First-principles data

C$_{13}$H$_{20}$O$_{2}$ (No. 9) by r2SCAN+rVV10 -> modulus of elasticity in shear 6.2 GPa, Young's modulus of elasticity 15.7 GPa, Poisson's ratio ν 0.26, D$_{calc}$ 1.21 g/cm³, B 10.6 GPa, universal anisotropy factor A$_{U}$ 1.3
HPaS$_{5}$Sr$_{2}$ (No. 36) by r²SCAN -> modulus of elasticity in shear 22.5 GPa, Young's modulus of elasticity 56.7 GPa, Poisson's ratio ν 0.26, D$_{calc}$ 4.41 g/cm³, B 38.7 GPa, universal anisotropy factor A$_{U}$ 0.43
CaInPd$_{2}$ (No. 194) by r²SCAN -> modulus of elasticity in shear 31.4 GPa, Young's modulus of elasticity 81.8 GPa, Poisson's ratio ν 0.30, D$_{calc}$ 7.38 g/cm³, B 65.1 GPa, universal anisotropy factor A$_{U}$ 0.30
HfLa$_{2}$N$_{5}$V (No. 36) by r²SCAN -> modulus of elasticity in shear 62.3 GPa, Young's modulus of elasticity 162 GPa, Poisson's ratio ν 0.30, D$_{calc}$ 7.42 g/cm³, B 135 GPa, universal anisotropy factor A$_{U}$ 1.2
BaCuO$_{4}$Sr (No. 107) by r²SCAN -> modulus of elasticity in shear 55.8 GPa, Young's modulus of elasticity 143 GPa, Poisson's ratio ν 0.28, D$_{calc}$ 6.00 g/cm³, B 107 GPa, universal anisotropy factor A$_{U}$ 0.16
PdPtGe2 (P21/m) by r²SCAN -> modulus of elasticity in shear 59.8 GPa, Young's modulus of elasticity 158 GPa, Poisson's ratio ν 0.32, D$_{calc}$ 11.4 g/cm³, B 145 GPa, universal anisotropy factor A$_{U}$ 0.40
B$_{8}$Ru$_{6}$Ta$_{7}$ (No. 175) by r²SCAN -> modulus of elasticity in shear 170 GPa, Young's modulus of elasticity 430 GPa, Poisson's ratio ν 0.27, D$_{calc}$ 13.3 g/cm³, B 310 GPa, universal anisotropy factor A$_{U}$ 0.38
Ba12Au6In (Im-3) by r²SCAN -> modulus of elasticity in shear 7.7 GPa, Young's modulus of elasticity 19.8 GPa, Poisson's ratio ν 0.29, D$_{calc}$ 6.27 g/cm³, B 16.1 GPa, universal anisotropy factor A$_{U}$ 0.80
AlCoMnTa (No. 216) by r²SCAN -> modulus of elasticity in shear 146 GPa, Young's modulus of elasticity 360 GPa, Poisson's ratio ν 0.24, D$_{calc}$ 10.4 g/cm³, B 228 GPa, universal anisotropy factor A$_{U}$ 0.00
Bi$_{3}$MgPd$_{12}$ (No. 123) by r²SCAN -> modulus of elasticity in shear 46.1 GPa, Young's modulus of elasticity 125 GPa, Poisson's ratio ν 0.35, D$_{calc}$ 12 g/cm³, B 142 GPa, universal anisotropy factor A$_{U}$ 0.25
Mn4(PO4)3 (Cc) by r2SCAN+U -> modulus of elasticity in shear 34.2 GPa, Young's modulus of elasticity 92.5 GPa, Poisson's ratio ν 0.35, D$_{calc}$ 3.72 g/cm³, B 101 GPa, universal anisotropy factor A$_{U}$ 0.49
Th3Si2 (P4/mbm) by r²SCAN -> modulus of elasticity in shear 52.1 GPa, Young's modulus of elasticity 132 GPa, Poisson's ratio ν 0.26, D$_{calc}$ 9.71 g/cm³, B 92.4 GPa, universal anisotropy factor A$_{U}$ 0.43; vs expt.: density 9.8 g/cm³ (X-ray)
C$_{12}$H$_{8}$Cl$_{2}$N$_{2}$ (No. 14) by r2SCAN+rVV10 -> modulus of elasticity in shear 4.2 GPa, Young's modulus of elasticity 11.3 GPa, Poisson's ratio ν 0.34, D$_{calc}$ 1.60 g/cm³, B 11.6 GPa, universal anisotropy factor A$_{U}$ 11
AuBaCaSb (No. 216) by r2SCAN+rVV10 -> modulus of elasticity in shear 14.2 GPa, Young's modulus of elasticity 38.3 GPa, Poisson's ratio ν 0.35, D$_{calc}$ 6.79 g/cm³, B 42.4 GPa, universal anisotropy factor A$_{U}$ 2.7
CaP$_{4}$ (No. 14) by r²SCAN -> modulus of elasticity in shear 25.8 GPa, Young's modulus of elasticity 66.6 GPa, Poisson's ratio ν 0.29, D$_{calc}$ 2.35 g/cm³, B 51.8 GPa, universal anisotropy factor A$_{U}$ 0.58
Ba$_{2}$P$_{2}$Zn (No. 36) by r2SCAN+rVV10 -> modulus of elasticity in shear 22.7 GPa, Young's modulus of elasticity 57.3 GPa, Poisson's ratio ν 0.26, D$_{calc}$ 4.52 g/cm³, B 39.0 GPa, universal anisotropy factor A$_{U}$ 1.1
BaF$_{2}$O$_{7}$Si$_{2}$Y$_{2}$ (No. 2) by r²SCAN -> modulus of elasticity in shear 53.6 GPa, Young's modulus of elasticity 135 GPa, Poisson's ratio ν 0.26, D$_{calc}$ 4.63 g/cm³, B 87.2 GPa, universal anisotropy factor A$_{U}$ 0.96
Sr3CuMnO6 (C2/c) by r2SCAN+U -> modulus of elasticity in shear 63.8 GPa, Young's modulus of elasticity 161 GPa, Poisson's ratio ν 0.26, D$_{calc}$ 5.46 g/cm³, B 111 GPa, universal anisotropy factor A$_{U}$ 0.28
Y2SeS (R-3m) by r²SCAN -> modulus of elasticity in shear 43.4 GPa, Young's modulus of elasticity 112 GPa, Poisson's ratio ν 0.29, D$_{calc}$ 5.31 g/cm³, B 88.3 GPa, universal anisotropy factor A$_{U}$ 2.4
Li(XeF2)3(AsF6) (P21) by r2SCAN+rVV10 -> modulus of elasticity in shear 7.1 GPa, Young's modulus of elasticity 18.4 GPa, Poisson's ratio ν 0.29, D$_{calc}$ 3.98 g/cm³, B 14.4 GPa, universal anisotropy factor A$_{U}$ 1.4
Au$_{3}$InMg$_{4}$Sr$_{2}$ (No. 115) by r²SCAN -> modulus of elasticity in shear 11.0 GPa, Young's modulus of elasticity 30.8 GPa, Poisson's ratio ν 0.40, D$_{calc}$ 6.61 g/cm³, B 49.3 GPa, universal anisotropy factor A$_{U}$ 0.35
gamma-O$_{2}$Se (No. 26) by r2SCAN+rVV10 -> modulus of elasticity in shear 17.2 GPa, Young's modulus of elasticity 43.6 GPa, Poisson's ratio ν 0.27, D$_{calc}$ 4.42 g/cm³, B 27.0 GPa, universal anisotropy factor A$_{U}$ 2.9; vs expt.: O2Se (downeyite, P42/mbc): density 4.161 g/cm³ (X-ray)
AsC$_{2}$PTi$_{4}$ (No. 187) by r²SCAN -> modulus of elasticity in shear 97.7 GPa, Young's modulus of elasticity 250 GPa, Poisson's ratio ν 0.28, D$_{calc}$ 5.16 g/cm³, B 186 GPa, universal anisotropy factor A$_{U}$ 1.1
WTeSe (C2/m) by r2SCAN+rVV10 -> modulus of elasticity in shear 24.9 GPa, Young's modulus of elasticity 62.9 GPa, Poisson's ratio ν 0.26, D$_{calc}$ 9.03 g/cm³, B 29.7 GPa, universal anisotropy factor A$_{U}$ 7.1
FeCo2Pd6 (C2/m) by r²SCAN -> modulus of elasticity in shear 60.7 GPa, Young's modulus of elasticity 163 GPa, Poisson's ratio ν 0.35, D$_{calc}$ 10.7 g/cm³, B 175 GPa, universal anisotropy factor A$_{U}$ 1.6
LaRuAl3 (P63/mmc) by r²SCAN -> modulus of elasticity in shear 58.6 GPa, Young's modulus of elasticity 145 GPa, Poisson's ratio ν 0.24, D$_{calc}$ 5.23 g/cm³, B 92.3 GPa, universal anisotropy factor A$_{U}$ 0.19
La$_{7}$Y$_{2}$ (No. 162) by r²SCAN -> modulus of elasticity in shear 17.6 GPa, Young's modulus of elasticity 42.5 GPa, Poisson's ratio ν 0.21, D$_{calc}$ 5.66 g/cm³, B 24.3 GPa, universal anisotropy factor A$_{U}$ 1.0
C$_{4}$H$_{4}$O$_{4}$ (No. 7) by r2SCAN+rVV10 -> modulus of elasticity in shear 8.8 GPa, Young's modulus of elasticity 22.8 GPa, Poisson's ratio ν 0.30, D$_{calc}$ 1.80 g/cm³, B 16.0 GPa, universal anisotropy factor A$_{U}$ 15
Al$_{3}$CoY$_{8}$ (No. 186) by r²SCAN -> modulus of elasticity in shear 33.5 GPa, Young's modulus of elasticity 83.5 GPa, Poisson's ratio ν 0.25, D$_{calc}$ 4.51 g/cm³, B 53.9 GPa, universal anisotropy factor A$_{U}$ 0.28
Er1 Ge2 Rh2 (I4/mmm) by r²SCAN -> modulus of elasticity in shear 69.7 GPa, Young's modulus of elasticity 181 GPa, Poisson's ratio ν 0.30, D$_{calc}$ 10 g/cm³, B 150 GPa, universal anisotropy factor A$_{U}$ 0.21
Mg2Mn3O7 (P-1) by r2SCAN+U -> modulus of elasticity in shear 38.4 GPa, Young's modulus of elasticity 106 GPa, Poisson's ratio ν 0.38, D$_{calc}$ 4.23 g/cm³, B 140 GPa, universal anisotropy factor A$_{U}$ 12
CuCrTaS4 (Imma) by r²SCAN -> modulus of elasticity in shear 43.0 GPa, Young's modulus of elasticity 113 GPa, Poisson's ratio ν 0.32, D$_{calc}$ 5.69 g/cm³, B 102 GPa, universal anisotropy factor A$_{U}$ 0.07